Simulation summary

## Ge at the Σ5 (001) twist boundary in face-centred cubic Ir, on the Ir site under the strongest compression, 1 solute/0.74 nm²
DFT (r2SCAN) results
remark: this method missed its lab check
energy change on moving the solute from a substitutional site in bulk Ir to the segregation site: -0.04 eV

## Ni at the Ir(111)/β-Si3N4(0001) coincidence interface, 1.60 nm² of interface per solute atom, surface cell ratio 25:3, relative rotation 30°, residual Si3N4 strain 3.2% / 3.2%
DFT (PBEsol) results
remark: not checked against measurements; an idealized interface, with no sites tried inside the Si3N4
segregation energy at the preferred site with respect to the substitutional position in bulk Ir (negative = exothermic): -0.51 eV